Calculated properties

HSEsol predicts that AlKS2 (Pna2_1) has a calculated band gap of 4.8 eV.
r²SCAN gives potassium sodium hexafluorosilicate (Pna2_1) a mass density of 2.77 g/cm^3, an energy above the convex hull of competing phases of 11 meV/atom and an atomisation energy per atom of 4.69 eV atom⁻¹.
r²SCAN gives AgRbH2 (I-42d) an enthalpy of formation of -0.1 eV atom⁻¹.
r²SCAN+U predicts that Mn5TeO8 (R-3m) has an average volume per atom of 12 Å^3/atom.